DFT results

Within PBEsol+SOC, tetragonal Co2B [I4/mcm, #140] (FM) is found to have a magnetization M of 0.6 μ_B/atom. Experimentally, Co2B (I4/mcm) has a saturation moment per atom of 0.507 μB (printed per 3d atom). triclinic MnPd4Ni [P-1, #2] was studied in HSE06, where its magnetization M equals 0.2 μ_B/atom. orthorhombic MgNi5 [Cmmm, #65] was studied in HSE06, where its magnetization M equals 0.5 μ_B/atom. MnPt3O8 [R-3m] was studied in rev-vdW-DF2, where its magnetization M equals 0.2 μ_B/atom. Within SOGGA, tetragonal Mn2PtIn3 [P4/mmm, #123] (cell parameters taken from Mn2NiIn3) is found to have a magnetization M of 0.9 μ_B/atom. Within WC, Co2Pt3Pd2 [C2/m] (spins alternating (010) planes) is found to have a magnetization M of 0.0 μ_B/atom. Within revPBE0, rhombohedral CaMnF6 [R-3, #148] (remark: doubtful: it relaxed to a cell whose proportions differ from the given one's by over 8%) is found to have a magnetization M of 0.4 μ_B/atom. Rb5RhSeO2 [P4/mmm] was studied in r²SCAN+SOC, where its magnetization M equals 0.2 μ_B/atom. tetragonal UPd2Si2 [I4/mmm, #139] ((001) plane strained biaxially by +1.2%) was studied in r2SCAN, where its magnetization M equals 0.0 μ_B/atom. Within v2-sregTM, hexagonal YNi3B2 [P6/mmm, #191] (cell parameters taken from YRh3B2) is found to have a magnetization M of 0.0 μ_B/atom. Within r²SCAN+D3(BJ), 2H-VTe2 is found to have a magnetization M of 0.3 μ_B/atom. Within DD-RSH-CAM, monoclinic Ba2MnB2O6 [C2/m, #12] (AFM, alternating (001) planes) is found to have a magnetization M of 0.0 μ_B/atom. monoclinic CrSeBr [C2/m, #12] (ferromagnetic alignment) was studied in LDA, where its magnetization M equals 1.0 μ_B/atom. Rh4NiCu5 [P3m1] (+1% biaxial strain in the (0001) plane) was studied in LDA, where its magnetization M equals 0.1 μ_B/atom. Within HISS, monoclinic Fe2Co2Ni5Au3 [Cm, #8] is found to have a magnetization M of 1.2 μ_B/atom. Within SCAN, tetragonal Mn3AuN [P-4m2, #115] ((110) plane strained biaxially by +3%) is found to have a magnetization M of 0.0 μ_B/atom. TiVCr2N4 [Pmm2] (at 1.5 GPa) was studied in r2SCAN (remark: doubtful), where its magnetization M equals 0.4 μ_B/atom. Within HSE06, orthorhombic U3O8 [Cmmm, #65] ((010) plane strained biaxially by +0.75%) is found to have a magnetization M of 0.2 μ_B/atom. tetragonal BeMnO2 [I-42d, #122] was studied in HSE06 (remark: not the ground state), where its magnetization M equals 1.2 μ_B/atom. Within r2SCAN, rhombohedral Mn2Fe3Pt3 [R3m, #160] (P = 6 GPa) is found to have a magnetization M of 0.0 μ_B/atom. Within HSE06, CrRh2Ge [I4/mmm] is found to have a magnetization M of 0.0 μ_B/atom. trigonal RuIrCo [P3m1, #156] (P = 4 GPa) was studied in PBEsol, where its magnetization M equals 0.5 μ_B/atom. Within TPSS, cubic Cs2CrBr6 [Fm-3m, #225] (+3% uniaxial strain parallel to [110]) is found to have a magnetization M of 0.3 μ_B/atom. Within optB88-vdW, Mn2Fe5Ga [I4/mmm] is found to have a magnetization M of 1.2 μ_B/atom. Within HSE06, PtPdNi3 [Imm2] is found to have a magnetization M of 0.7 μ_B/atom. Within HSE06, CuP2MoSe6 [C2/m] is found to have a magnetization M of 0.1 μ_B/atom. Within GAM, cubic PbSrCrSnO6 [F-43m, #216] (cell parameters taken from BaSrCrSnO6) is found to have a magnetization M of 0.2 μ_B/atom. Within HSE06, hexagonal FeIr3 [P63/mmc, #194] (remark: not the ground state) is found to have a magnetization M of 1.0 μ_B/atom. Within PBEsol, cubic Mn8N [Fm-3m, #225] (remark: doubtful) is found to have a magnetization M of 0.0 μ_B/atom. rhombohedral Cu2NiMoO6 [R3, #146] (cell parameters taken from Mn2NiMoO6) was studied in r2SCAN, where its magnetization M equals 0.2 μ_B/atom. Within BEEF-vdW, tetragonal Fe3Co4Ga [P4/mmm, #123] is found to have a magnetization M of 1.8 μ_B/atom. monoclinic Ni10HgAu [C2/m, #12] (sheared by +6.75% between the [010] and [100] axes) was studied in optB88-vdW, where its magnetization M equals 0.4 μ_B/atom.